Simulation summary

Formula, Space group, System, Functional, Result
hexagonal Ba2CuAu, "P63/mmc, no. 194", -1.5% uniaxial strain along [1-100], HSE, volume 38.9 Å³ per atom
orthorhombic Hf2Al, "Amm2, no. 38", -, PET-OMat-S (machine-learned potential), highest zone-centre vibration of the computed cell 301.1 cm⁻¹